First-principles data

Task: estimate the r2SCAN result for Cs₆MgSi₈ (space group #205).
Answer: average volume per atom 41.5 Å³/atom